compound & symmetry & case & method & remark & result \\
\hline
rhombohedral HfSiC$_2$ & R3m, No. 160 & - & DFT-r2SCAN & - & calculated smallest valence-to-conduction band gap at the same k-point 1.583 eV \\
monoclinic CdHg$_2$Te$_3$ & C2, No. 5 & +1.5% [100] uniaxial strain & HSE06@PBE & - & calculated bandgap 0.83 eV \\
tetragonal Zr$_2$Fe$_4$SnC & P4/mmm, No. 123 & - & DFT-PBEsol & doubtful & formation energy 0.39 eV/atom \\
tetragonal Fe$_2$Co$_5$Ni & P4/mmm, No. 123 & - & DFT-PBEsol & - & volume per atom 10.6 Å3/atom \\
orthorhombic AuPtAl$_4$ & Cccm, No. 66 & - & revPBE & - & near-Fermi-level density of states (DOS, window half-width ≈ 0.4 eV) 0.386 states/eV per atom \\
monoclinic HfPtSe$_4$ & P2/m, No. 10 & - & PET-MAD-S 1.6 (machine-learned potential) & doubtful: it includes the strain energy of another functional's geometry & formation energy -0.89 eV/atom \\
orthorhombic Fe$_2$CoNi & Pmmm, No. 47 & - & DFT-PBE & - & near-Fermi-level density of states (DOS, window half-width ≈ 0.2 eV) 1.159 states/eV per atom; avg. Fermi velocity v$_F$ 2.767 10⁵ m/s; spin polarisation near the Fermi level -5.55 %; largest atomic spin magnetic moment 2.284 μB \\
Si3Ge2Sn & P3m1 & +3.6% biaxial strain in the (0001) plane & PBEsol0 & - & calculated bandgap 0.82 eV \\
SiC3 & R3m & -0.75% biaxial strain in the (0001) plane & MEAM (force field) & - & volume per atom 7.1 Å3/atom \\
monoclinic Cd$_2$Zn$_4$S$_3$Te$_3$ & Cm, No. 8 & (001) in-plane biaxial strain of +2% & DFT-r2SCAN & - & maximum first-shell Te–neighbour separation r$_{max}$ 2.828 Å; perpendicular strain ε$_⊥$ along the (001) normal -2.123 % \\
HgTe5 & Pmna & - & optB88-vdW & - & calculated bandgap 0.00 eV \\
tetragonal CuBiOTe & P4/nmm, No. 129 & - & DFT-PBE & - & volume per atom 20.1 Å3/atom \\